crystal; system; functional; remark; result
AlN (aluminium nitride); Tc dopant on an Al site (Tc_{Al}), charge +2, spin 1, about C3v symmetry, nucleus: Tc with 4 N at 1.89 to 1.94 Å, part of the defect and with the most spin; r2SCAN on HSE06 geometries; not checked against measurements; eQV_zz/h for the technetium-99 nucleus -2.16 MHz
zinc monoxide (ZnO); Tc dopant on a Zn site, charge +3, spin 1, about C3v symmetry, nucleus: Tc with 5 O at 1.83 to 2.11 Å, part of the defect and with the most spin; DFT-HSE06; not checked against measurements; "eQV_zz/h for the technetium-99 nucleus 47.2 MHz; EFG asymmetry parameter η 0.00"
monoclinic hafnium dioxide; Tc dopant on a Hf site, charge +1, spin 1, about C1 symmetry, nucleus: Tc with 7 O at 1.93 to 2.15 Å, part of the defect and with the most spin; r2SCAN on HSE06 geometries; not checked against measurements; eQV_zz/h for the technetium-99 nucleus -25.4 MHz